HSE06 predicts that YbH$_{2}$ (ytterbium dihydride) (No. 62) (remark: 4f levels left out) has a calculated E$_{g}$ (direct) of 5.037 eV.